DFT results

Calculations on an O atom (bonded to 2 In and 1 Ga; to 2 In and 2 Ga without the defect; 2.62 Å from the defect) at an O vacancy (charge 0; the missing O was bonded to 3 Ga; nearest metals Ga at 1.7 Å, Ga at 1.9 Å, Ga at 2.4 Å, Ga at 2.8 Å and Zn at 3.3 Å) in amorphous InGaZnO4 (cooled at 3 K/ps) with r2SCAN (remark: not checked against measurements; a learned potential made the glass; with the core hole its sign may differ) yield a ΔE_B(O 1s, initial state) with respect to the pristine-film O average of -0.24 eV and an initial-state ΔBE(O 1s) vs. the same atom without the defect of 0.24 eV.